{"formula": "As4CaMg5", "sg": "P-3m1", "xc": "r²SCAN", "energy released on reaction with solid magnesium [eV per Mg atom]": 0.00, "first-step mass gain due to Mg uptake [%]": 0.0}
{"formula": "As2FeU", "sg": "P4/nmm", "xc": "r²SCAN", "energy released on reaction with solid magnesium [eV per Mg atom]": 1.08, "first-step mass gain due to Mg uptake [%]": 7.6}
{"formula": "Ti3Si", "sg": "Pm-3m", "xc": "r²SCAN", "energy released on reaction with solid magnesium [eV per Mg atom]": 0.00, "first-step mass gain due to Mg uptake [%]": 0.0}
{"formula": "In2MgY", "sg": "I-42m", "xc": "r²SCAN", "remark": "the crystal is unstable", "energy released on reaction with solid magnesium [eV per Mg atom]": 0.02}
{"formula": "As7BiGa8", "sg": "F-43m", "xc": "r²SCAN", "remark": "the crystal is unstable", "energy released on reaction with solid magnesium [eV per Mg atom]": 0.77}
{"formula": "GaGeSr", "sg": "P63/mmc", "xc": "r²SCAN", "energy released on reaction with solid magnesium [eV per Mg atom]": 0.40, "first-step mass gain due to Mg uptake [%]": 7.0}
{"formula": "TiNi4P2", "sg": "P42/mnm", "xc": "r²SCAN", "remark": "the crystal is unstable", "energy released on reaction with solid magnesium [eV per Mg atom]": 1.22}
{"formula": "Be3Co", "sg": "I4/mmm", "xc": "r2SCAN+rVV10", "energy released on reaction with solid magnesium [eV per Mg atom]": 0.00, "first-step mass gain due to Mg uptake [%]": 0.0}
{"formula": "Cu5La4Sb8", "sg": "P4mm", "xc": "r2SCAN+rVV10", "remark": "the crystal is unstable", "energy released on reaction with solid magnesium [eV per Mg atom]": 1.16}
{"formula": "TlZnZr6", "sg": "Pm-3", "xc": "r²SCAN", "remark": "the crystal is unstable", "energy released on reaction with solid magnesium [eV per Mg atom]": 0.12}
{"formula": "Al3O2Sc9", "sg": "P-3m1", "xc": "r²SCAN", "remark": "the crystal is unstable", "energy released on reaction with solid magnesium [eV per Mg atom]": 0.17}
{"formula": "Ga3Hf2Ni", "sg": "R-3m", "xc": "r²SCAN", "remark": "the crystal is unstable", "energy released on reaction with solid magnesium [eV per Mg atom]": 1.34}
{"formula": "B1 HfN", "xc": "r²SCAN", "energy released on reaction with solid magnesium [eV per Mg atom]": 0.00, "first-step mass gain due to Mg uptake [%]": 0.0}
{"formula": "Y4TeSe3", "sg": "P63/mmc", "xc": "r²SCAN", "remark": "the crystal is unstable", "energy released on reaction with solid magnesium [eV per Mg atom]": 0.04}
{"formula": "L12 Ga3Sc", "xc": "r²SCAN", "energy released on reaction with solid magnesium [eV per Mg atom]": 0.17, "first-step mass gain due to Mg uptake [%]": 9.6}
{"formula": "Zr3TiN", "sg": "C2/m", "xc": "r²SCAN", "remark": "the crystal is unstable", "energy released on reaction with solid magnesium [eV per Mg atom]": 0.30}
{"formula": "MgSn2Y", "sg": "I-42m", "xc": "r²SCAN", "energy released on reaction with solid magnesium [eV per Mg atom]": 0.28, "first-step mass gain due to Mg uptake [%]": 13.9}
{"formula": "OSc6Sn2", "sg": "P-3m1", "xc": "r²SCAN", "remark": "the crystal is unstable", "energy released on reaction with solid magnesium [eV per Mg atom]": 0.20}
{"formula": "As7In8Sb", "sg": "F-43m", "xc": "r2SCAN+rVV10", "energy released on reaction with solid magnesium [eV per Mg atom]": 0.84, "first-step mass gain due to Mg uptake [%]": 16.3}
{"formula": "MgNSc3", "sg": "Pm-3m", "xc": "r²SCAN", "energy released on reaction with solid magnesium [eV per Mg atom]": 0.05, "first-step mass gain due to Mg uptake [%]": 11.2}
{"formula": "AlAs5Ga4", "sg": "R3m", "xc": "r2SCAN+rVV10", "energy released on reaction with solid magnesium [eV per Mg atom]": 0.71, "first-step mass gain due to Mg uptake [%]": 21.4}
{"formula": "CaLa5S8", "sg": "I-4", "xc": "r²SCAN", "remark": "the crystal is unstable", "energy released on reaction with solid magnesium [eV per Mg atom]": 0.66}
{"formula": "GeY2", "sg": "Cmcm", "xc": "r²SCAN", "remark": "the crystal is unstable", "energy released on reaction with solid magnesium [eV per Mg atom]": 0.92}
{"formula": "La5O12Os2", "sg": "C2/m", "xc": "r²SCAN", "remark": "the crystal is unstable", "energy released on reaction with solid magnesium [eV per Mg atom]": 6.26}
{"formula": "C2V3", "sg": "Cmcm", "xc": "r²SCAN", "energy released on reaction with solid magnesium [eV per Mg atom]": 0.00, "first-step mass gain due to Mg uptake [%]": 0.0}
{"formula": "AlFe3Mn4", "sg": "R-3m", "xc": "r²SCAN", "remark": "the crystal is unstable", "energy released on reaction with solid magnesium [eV per Mg atom]": 0.44}
{"formula": "V5Si3", "sg": "I4/mcm", "xc": "r²SCAN", "energy released on reaction with solid magnesium [eV per Mg atom]": 0.00, "first-step mass gain due to Mg uptake [%]": 0.0}
{"formula": "NiSi2", "sg": "Fm-3m", "xc": "r²SCAN", "energy released on reaction with solid magnesium [eV per Mg atom]": 0.33, "first-step mass gain due to Mg uptake [%]": 7.1}
{"formula": "KBa3N", "sg": "P63/mmc", "xc": "r²SCAN", "remark": "the crystal is unstable", "energy released on reaction with solid magnesium [eV per Mg atom]": 0.43}
{"formula": "BZr2", "sg": "R-3m", "xc": "r²SCAN", "remark": "the crystal is unstable", "energy released on reaction with solid magnesium [eV per Mg atom]": 0.11}
{"formula": "Ga2MgN4Sn", "sg": "Pmn21", "xc": "r2SCAN+rVV10", "remark": "the crystal is unstable", "energy released on reaction with solid magnesium [eV per Mg atom]": 1.36}